Crystal, Symmetry, Method, Result
LiCa2LaSe4, P2/m, DFT-HSE06, calculated band gap 2.11 eV
PtGa2Al8, C2/m, DFT-r2SCAN, mean Bader charge (Pt) -4.34 e; mean Bader charge (Ga) -1.30 e; mean Bader charge (Al) 0.87 e